Simulation summary

L12 LuPd₃
functional: the Boltzmann equation for a metal (on r2SCAN's electron-phonon coupling, with PBEsol's spin-orbit correction)
r2SCAN electron mean free path at room temperature, including any spin-orbit correction: 19.3 nm
phonon-limited electrical resistivity at room temperature (r2SCAN, including any spin-orbit correction): 9.51 uOhm cm
electrical resistivity of a square nanowire 8 nm wide at room temperature (r2SCAN, with any SOC correction): 20.9 uOhm cm
electron Drude lifetime τD at room temperature from r2SCAN, with spin–orbit correction if any: 22.3 fs
r2SCAN electrical resistivity anisotropy ratio (max/min, including any SOC correction): 1.00
minimum over directions of the phonon-limited resistivity ρ at room temperature (r2SCAN, with SOC correction if any): 9.51 uOhm cm

Sc₄AsTe₃ [Cmmm]
functional: the Boltzmann equation for a metal (on r2SCAN's electron-phonon coupling, with PBEsol's spin-orbit correction)
r2SCAN electron mean free path at room temperature, including any spin-orbit correction: 5.3 nm
phonon-limited electrical resistivity at room temperature (r2SCAN, including any spin-orbit correction): 45.52 uOhm cm
electrical resistivity of a square nanowire 8 nm wide at room temperature (r2SCAN, with any SOC correction): 58.4 uOhm cm
electron Drude lifetime τD at room temperature from r2SCAN, with spin–orbit correction if any: 12.4 fs
ρ_max/ρ_min over crystal directions: 1.67
e-ph-limited resistivity at room temperature, minimised over current direction: 37.45 uOhm cm

intermetallic LiPdBi₂ [P-3m1]
functional: the Boltzmann equation for a metal (on r2SCAN's electron-phonon coupling, with PBEsol's spin-orbit correction)
r2SCAN electron mean free path at room temperature, including any spin-orbit correction: 8.2 nm
phonon-limited electrical resistivity at room temperature (r2SCAN, including any spin-orbit correction): 23.51 uOhm cm
electrical resistivity of a square nanowire 8 nm wide at room temperature (r2SCAN, with any SOC correction): 33.9 uOhm cm
electron mean free time in the Drude model at room temperature: 9.6 fs
r2SCAN electrical resistivity anisotropy ratio (max/min, including any SOC correction): 2.42
minimum over directions of the phonon-limited resistivity ρ at room temperature (r2SCAN, with SOC correction if any): 18.92 uOhm cm

Ti₄C₃N [R-3m]
functional: phonons alone in r2SCAN, at 300 K
r2SCAN electron mean free path at room temperature, including any spin-orbit correction: 13.2 nm
ρph(300 K): 13.83 uOhm cm